Crystal, Symmetry, Case, Method, Remark, Vacuum work function [eV]
BaCaZn, -, "film with its surfaces parallel to the (110) planes, around 11 Å in thickness", DFT (PBEsol), -, 2.64
ordered ZrIn₀.₅Al₀.₅(1 1 0) surface, P4/mmm, film 8.6 angstroms in thickness, TASK, "doubtful: the run may have ended in a false, metastable or unconverged electronic or spin state", 3.46
LaAuZn₂In(1 0 0) surface, I-4m2, film 6.5 angstroms in thickness, HSE06 hybrid DFT, -, 3.56
Sc₃RuPt₂(10-10) surface, P-3m1, film 7.9 angstroms in thickness, GAM, -, 3.43
Zr₂RhAu₆(0 1 0) surface, C2/m, film 3.8 angstroms in thickness, DFT (PBEsol), -, 4.79
MoCr(0 1 0) surface, Cmmm, film 8.5 angstroms in thickness, DFT-LDA, -, 4.55
Mg2NbPd3, P4/mmm, "(110) surface, 10.3 Å film", DFT (PBEsol), -, 4.17
BaAg3In, I4mm, "(100) surface, 10.0 Å film", r2SCAN+SOC, -, 3.36
BaIr₂PdGa₄(11-20) surface, R-3m, film 4.3 angstroms in thickness, r2SCAN meta-GGA, -, 3.42
La₂PtPd₂(0 0 1) surface, Immm, film 12.1 angstroms in thickness, r2SCAN meta-GGA, -, 2.27
VCo₂Ga₃(1 1 0) surface, P4/mmm, film 7.9 angstroms in thickness, r2SCAN meta-GGA, -, 4.63
La₂AgIn₃(11-20) surface, P3m1, film 4.9 angstroms in thickness, DFT (PBEsol), -, 3.76
Sc₃Pt₄In(10-10) surface, R-3m, film 5.3 angstroms in thickness, DFT (PBEsol), -, 3.76
SbSe₂, P-3m1, "nanosheet, 5-layer stack", HSE06+D3(BJ), -, 5.48
RbIrTe2, R-3m, "(11-20) surface, 4.1 Å film", DFT-LDA, -, 3.34
InBi, P-6m2, "(11-20) surface, 15.4 Å film", optPBE-vdW, -, 3.95
FeRh₅Ga₄(1 1 0) surface, P4/mmm, film 6.3 angstroms in thickness, r2SCAN+rVV10, -, 4.91
Hf₂TiSe₄Te₂, C2/m, "nanosheet, 2-layer stack", rVV10, -, 5.21
CoPt₄Ni₄(1 0 0) surface, I4/mmm, film 4.0 angstroms in thickness, HISS, doubtful, 4.56
PtV2Se6, C2/m, "sheet, 1 layer", r2SCAN+D3(BJ), -, 5.60
silver ferrite, -, "film with its surfaces parallel to the (001) planes, film thickness ~10 Å, plane indexed on the ordered lattice, Cu replacing the outermost Ag atoms", DFT (PBEsol), -, 4.65
TaW2Mo2, R-3m, "(10-11) surface, 11.2 Å film", HSE06 hybrid DFT, -, 3.63
HfAu₂Zn(1 1 0) surface, Fm-3m, film 9.2 angstroms in thickness, DFT (PBEsol), -, 4.67
Pt5Cu2Ga, Pbam, "(100) surface, 10.7 Å film", r2SCAN meta-GGA, -, 4.93
YVN₂(11-20) surface, P6₃/mmc, film 7.7 angstroms in thickness, optPBE-vdW, doubtful, 3.12
Sr₂NiCu(10-10) surface, P6₃/mmc, film 10.8 angstroms in thickness, HSE06 hybrid DFT, -, 2.93
Fe₂ZrSi₂(1 0 0) surface, I4/mmm, film 3.8 angstroms in thickness, r2SCAN meta-GGA, doubtful, 4.62
WAlO₄(0 1 0) surface, P2₁/c, film 4.5 angstroms in thickness, r2SCAN meta-GGA, -, 4.69
PtAg(0001) surface, R-3m, film 9.4 angstroms in thickness, TM, -, 4.81
MnCoSe2, P-4m2, "sheet, 3 layers", r2SCAN+rVV10, doubtful, 5.08
Sc5Se4S, I4/m, "(100) surface, 8.5 Å film", r2SCAN meta-GGA, -, 2.85
BaCu₂Si(0 1 0) surface, Pmmn, film 13.1 angstroms in thickness, DFT (PBEsol), -, 3.27